formula	symmetry	system	method	remark	result
wurtzite GaN	P63mc, hexagonal	defect pair of H at an interstitial site and a substitutional In impurity at the Ga site, charge +1, Cs symmetry, atom: the defect's H, with 1 N as neighbours	DFT-r2SCAN	-	largest wavenumber from the one-atom partial Hessian (rest of the lattice frozen) 3162 cm⁻¹; Einstein wavenumber along the intermediate principal axis (all other atoms fixed) 897 cm⁻¹; Einstein-oscillator wavenumber ν̃_E for one atom vibrating along its axis of smallest force constant in an otherwise rigid lattice 865 cm⁻¹
4H-SiC	P63mc, hexagonal	defect pair of a substitutional Ti impurity at the Si site and a substitutional F impurity at the C site, 4H polytype, charge -1, C1 symmetry, atom: the defect's F, with 1 Si and 1 Ti as neighbours	RPBE at r2SCAN's lattice	-	largest wavenumber from the one-atom partial Hessian (rest of the lattice frozen) 690 cm⁻¹
c-Si	-	defect pair of O at an interstitial site and Al at a substitutional site, charge +1, C2v symmetry, atom: the defect's Al, with 1 O and 4 Si as neighbours	DFT-r2SCAN	-	largest wavenumber from the one-atom partial Hessian (rest of the lattice frozen) 439 cm⁻¹; Einstein wavenumber along the intermediate principal axis (all other atoms fixed) 421 cm⁻¹; Einstein-oscillator wavenumber ν̃_E for one atom vibrating along its axis of smallest force constant in an otherwise rigid lattice 115 cm⁻¹
β-Si3N4	-	defect pair of O at an interstitial site and a substitutional Hf impurity at the Si site, charge -2, C1 but nearly Cs symmetry, atom: the defect's O, with 1 Si and 1 Hf as neighbours	HSE06 at r2SCAN's lattice	-	largest wavenumber from the one-atom partial Hessian (rest of the lattice frozen) 828 cm⁻¹
alpha-quartz SiO2	P3221, trigonal	defect pair of F at an interstitial site and a substitutional B impurity at the Si site, charge -1, C1 symmetry, atom: the defect's F, with 1 Si as neighbours	DFT-r2SCAN	-	largest wavenumber from the one-atom partial Hessian (rest of the lattice frozen) 633 cm⁻¹; Einstein wavenumber along the intermediate principal axis (all other atoms fixed) 291 cm⁻¹; Einstein-oscillator wavenumber ν̃_E for one atom vibrating along its axis of smallest force constant in an otherwise rigid lattice 251 cm⁻¹
cubic Y2O3	-	defect pair of a substitutional N impurity at the O site and a substitutional Ge impurity at the Y site, charge 0, C1 symmetry, atom: the defect's N, with 1 Ge, 3 Y and 2 O as neighbours	DFT-r2SCAN	the defect has a further local mode, which wasn't calculated	largest wavenumber from the one-atom partial Hessian (rest of the lattice frozen) 661 cm⁻¹; Einstein wavenumber along the intermediate principal axis (all other atoms fixed) 398 cm⁻¹; Einstein-oscillator wavenumber ν̃_E for one atom vibrating along its axis of smallest force constant in an otherwise rigid lattice 391 cm⁻¹
Ge-I	-	defect pair of S at a substitutional site and N at a substitutional site, at the measured lattice, charge +1, C3v symmetry, atom: the defect's N, with 3 Ge as neighbours	DFT-r2SCAN	-	largest wavenumber from the one-atom partial Hessian (rest of the lattice frozen) 553 cm⁻¹; Einstein wavenumber along the intermediate principal axis (all other atoms fixed) 551 cm⁻¹; Einstein-oscillator wavenumber ν̃_E for one atom vibrating along its axis of smallest force constant in an otherwise rigid lattice 249 cm⁻¹
beta-Ga2O3	C2/m	Be on Ga's site next to C on O's site, charge +3, at a 6-fold site of Ga and a 4-fold site of O, C1 but nearly Cs symmetry, atom: the defect's C, with 2 O and 1 Ga as neighbours	DFT-r2SCAN	-	largest wavenumber from the one-atom partial Hessian (rest of the lattice frozen) 1131 cm⁻¹; Einstein wavenumber along the intermediate principal axis (all other atoms fixed) 1020 cm⁻¹; Einstein-oscillator wavenumber ν̃_E for one atom vibrating along its axis of smallest force constant in an otherwise rigid lattice 520 cm⁻¹
wurtzite AlN	P63mc, hexagonal	defect pair of a N interstitial and H at an interstitial site, charge 0, C1 symmetry, atom: the defect's H, with 1 N as neighbours	DFT-r2SCAN	-	largest wavenumber from the one-atom partial Hessian (rest of the lattice frozen) 3190 cm⁻¹; Einstein wavenumber along the intermediate principal axis (all other atoms fixed) 1437 cm⁻¹; Einstein-oscillator wavenumber ν̃_E for one atom vibrating along its axis of smallest force constant in an otherwise rigid lattice 936 cm⁻¹
monoclinic HfO2	-	defect pair of an O interstitial and a substitutional Zr impurity at the Hf site, charge +2, C1 symmetry, atom: the defect's O, with 2 O and 2 Hf as neighbours	HSE06 at r2SCAN's lattice	-	largest wavenumber from the one-atom partial Hessian (rest of the lattice frozen) 720 cm⁻¹
corundum (Al2O3)	-	substitutional N impurity at the O site, charge +2, C1 symmetry, atom: the defect's N, with 1 O and 3 Al as neighbours	HSE06 at r2SCAN's lattice	-	largest wavenumber from the one-atom partial Hessian (rest of the lattice frozen) 732 cm⁻¹
Si2N2O	Cmc21, orthorhombic	defect pair of a substitutional F impurity at the O site and a substitutional F impurity at the O site, charge 0, C1 symmetry, atom: the defect's F with the shorter distance to its nearest Si, with 1 Si as neighbours	PBEsol at r2SCAN's lattice	-	largest wavenumber from the one-atom partial Hessian (rest of the lattice frozen) 459 cm⁻¹